[LC-ωPBE] a Ge dangling bond (backed by three O) near the interface of nitrided GeO2 on Ge(001), 5.1 Å into the amorphous GeO2 from interface 1, total charge 0, reaction: Ge• + H2O → Ge-OH + H (remark: one path at one site in one model; the released atom ends up bonded, not free; an end point may not be fully relaxed; more than one step, with one saddle converged; not checked against measurements): forward barrier = 1.68 eV
[HSE06] unsaturated bond on a Si atom bonded to three other Si atoms, close to the interface of HfSiO4 on Si(001), 0.6 Å into the Si from interface 1, the upper (001) face of Si against HfSiO4, total charge 0, reaction: Si-H → bare Si + H on a nearby anion (remark: one path at one site in one model; this method missed its lab check): forward barrier = 1.93 eV, reverse barrier = 0.10 eV, reaction energy (final less initial state) = 1.84 eV
[HISS] O vacancy near the interface of SiO2 on both polar faces of 4H-SiC, 3.5 Å into the amorphous SiO2 from interface 1, the Si face, (0001), of 4H-SiC against SiO2, total charge +1, reaction: Si-H-Si → Si-Si + H on a nearby anion (remark: one path at one site in one model; not checked against measurements): forward barrier = 2.82 eV